scalar-relativistic r2SCAN predicts that an isolated pair of neutral Co and Mo atoms (lowest electronic state found, head-on collision, by centre-of-mass energy) (remark: not checked against measurements; r2SCAN's free Co atom has a configuration that isn't the lowest in CCSD(T)) has a r_min at 1 eV of 1.681 Å, a r_min at 3 eV of 1.569 Å, a r_min at 10 eV of 1.405 Å, a r_min at 30 eV of 1.224 Å and a r_min at 100 eV of 1.001 Å.
DD-RSH-CAM gives Cu at an interstitial site in rutile (titania) a nearest-neighbor Cu-O distance (charge state +3) of 1.83 Å, a nearest-neighbor Cu-O distance (charge state +2) of 1.83 Å and a nearest-neighbor Cu-O distance (charge state 0) of 1.94 Å.
rev-vdW-DF2 predicts that Ir(cyclo[CCHCHCHCH])(CO)2 adsorbed on Al/Ir-terminated IrAl(110) has a d_min(Ir–Al), adsorbate Ir to surface Al of 2.45 Å, a minimum Ir-Ir bond length between adsorbate and surface of 2.73 Å, a d_min(C–Ir), adsorbate C to surface Ir of 2.06 Å, a d_min(C–Al), adsorbate C to surface Al of 2.47 Å, a length of the longest Ir-C bond within the adsorbed species of 2.07 Å and a longest C-C bond length in the adsorbate of 1.51 Å.
r2SCAN+rVV10 predicts that a substrate-free ultrathin HfO2 film (polar orthorhombic Pmn21 parent phase, (011) orientation, 5 cation layers) (indexed on a 3.4 × 5.1 × 3.8 Å cell, 1×2 cell, with 1 × (O²⁻ added on the positive face and O²⁻ taken off on the negative face) per 87 Å² cell) (remark: not checked against measurements; it may have no barrier to the lower form; only metastable) has an effective coordination number (ECN) in cation layer 1, counting from the positively polarised face of 6.0, an effective coordination number (ECN) in cation layer 2, counting from the positively polarised face of 6.5, an effective coordination number (ECN) in cation layer 3, counting from the positively polarised face of 6.7, an effective coordination number (ECN) in cation layer 4, counting from the positively polarised face of 6.8 and an effective coordination number (ECN) in cation layer 5, counting from the positively polarised face of 5.7.